First-principles data

r²SCAN+rVV10 and PBEsol+U predicts that Cs2Pt3USe6 in Fmmm, No. 69 has a static relative permittivity of 13.1.

r2SCAN predicts that wurtzite Ge0.5Si0.5 in P63mc, No. 186 has a dω_max/dP of 4.7 cm-1/GPa, a −d ln ω_max/d ln V of 0.96, a minimum phonon Gruneisen parameter with a low-frequency cutoff of 50 cm-1 of -1.3 and a bulk modulus (K) of 84 GPa.

HSE06 with spin–orbit coupling predicts that electrons in CrN2 in P-6m2 has a thermoelectric power (TEP) at room temperature with doping of 1e+18 per cubic centimetre of -503 μV K⁻¹, a thermoelectric power (TEP) at room temperature with doping of 1e+19 per cubic centimetre of -308 μV K⁻¹, a thermoelectric power (TEP) at room temperature with doping of 1e+20 per cubic centimetre of -134 μV K⁻¹ and a thermoelectric power (TEP) at room temperature with doping of 1e+21 per cubic centimetre of -42 μV K⁻¹.

r²SCAN+rVV10 predicts that Cd3Zn2TeSe4 in Imm2 (remark: without LO-TO splitting) has a highest optical phonon frequency at Γ of 220 cm-1.